formula & space group & functional & O-Mg bond length (6 nearest Mg atoms) [Å] & k$_{stretch}$(O–Mg) for the 6 nearest Mg atoms [eV/Å²] \\
\hline
MgO & Fm$\bar{3}$m, cubic & DFT-PBEsol & 2.10 & 1.3 \\